Simulation summary

At the r²SCAN level, a neutral Ge vacancy in V6SnGe (Pm-3) (32-atom cell) shows a mean outward shift of the defect site's first shell of neighbours of 0.046 Å and a largest shift of a host atom of 0.079 Å.